With HSE06, we obtain for the (010) monoclinic NaHgSe surface (space group C2/m) (13.4 Å thick film) a theoretical smallest direct gap of 2.491 eV. With HSE06, we obtain for the (010) monoclinic SnGe4Si surface (space group Cm) (4.1 Å slab, dangling bonds saturated with H) a theoretical smallest direct gap of 2.637 eV and a surface energy relative to the bulk and H2 molecules of 0.254 J/m². Calculations on a sheet of In2TeSe (space group P63mc) (1 layer) with HSE06+D3 yield a theoretical smallest direct gap of 1.925 eV and a hole mass (harmonic mean over directions) of 0.239 m_e. Calculations on the (100) tetragonal Sc2GeTe4 surface (space group I-4m2) (8.7 Å thick film) with HSEsol yield a theoretical smallest direct gap of 1.147 eV.